At the WC level, CsRbSn2Br6 (cesium rubidium tin bromide) (R32) (remark: doubtful: it includes the strain energy of another functional's geometry) shows a CsSnBr3–RbSnBr3 mixing energy (R-3c endmembers as reference) of 0.953 meV/atom.